{"formula": "In₃Sc₄Mg", "sg": "Pmma, No. 51", "case": "point defect V(In)× (site 3 of 3), 32-atom host supercell", "xc": "r2SCAN", "average outward relaxation of the first-neighbor shell around the defect [Å]": -0.046, "largest displacement of a host atom [Å]": 0.256}